Task: estimate the r2SCAN result for cubic SrTaO3.
Answer: enthalpy of formation -3.15 eV per atom

Q: What does GFN1-xTB (tight binding) give for Ge3Si (space group R-3m) (+1.5% biaxial strain in the (0001) plane)?
A: The total energy per atom referenced to zero strain is 4.621 meV/atom and the average in-plane stress (tensile positive) is 2.041 GPa.

Q: What does PBEsol give for orthorhombic Sn2GeSi7 (space group Imm2)?
A: The bulk modulus K is 77 GPa.

Task: estimate the BLYP result for trigonal MgCd5O6 (space group P3m1) (remark: doubtful: it includes the strain energy of another functional's geometry).
Answer: enthalpy of formation -1.45 eV per atom

Q: What does WC give for sudburyite (PdSb) (space group P63/mmc) (at 1 GPa)?
A: The theoretical electronic band gap is 0.00 eV.
Measurements on PdSb (B8_1, P63/mmc) at ambient pressure find a band gap of 0 eV (a metal, no gap).

Q: What does PBE+U give for orthorhombic RbKCo2F8 (space group Pmmn)?
A: The largest on-site spin moment is 3.230 μB.

Task: estimate the GFN1-xTB (tight binding) result for trigonal Si3Ge2Sn (space group P3m1) (+1% biaxial strain in the (0001) plane).
Answer: atomic volume 24.6 Å3/atom

Q: What does PBEsol give for monoclinic Cr3WMo2N6 (space group Cm) (-1% uniaxial strain along [010])?
A: The a is 11.82 Å, the unit-cell edge length b is 2.735 Å, the lattice parameter c is 7.253 Å, the calculated density is 9.575 g/cm³, the ⟨dNN⟩ is 2.039 Å and the shortest bond length from Mo to its first coordination sphere is 2.041 Å.

Q: What does PET-OMat-S (machine-learned potential) give for FeCo2NiB4 (space group Amm2) (-1.2% uniaxial strain along [001])?
A: The atomic volume is 7.8 Å3/atom.

Q: What does PBEsol give for hexagonal Zr6AgGa2 (space group P-62m)?
A: The N(E) within ~0.2 eV of EF is 1.040 states/eV per atom.

Q: What does rev-vdW-DF2 give for B6N5P (space group R32)?
A: The a is 4.570 Å, the lattice parameter c is 20.34 Å, the calculated density is 2.246 g/cm³ and the ⟨dNN⟩ is 1.500 Å.

Q: What does PET-OMAD-S (machine-learned potential) give for orthorhombic ZnGeN2 (space group Pna21) (+1.5% biaxial strain in the (001) plane)?
A: The total energy per atom referenced to zero strain is 6.012 meV/atom and the average in-plane stress (tensile positive) is 5.520 GPa.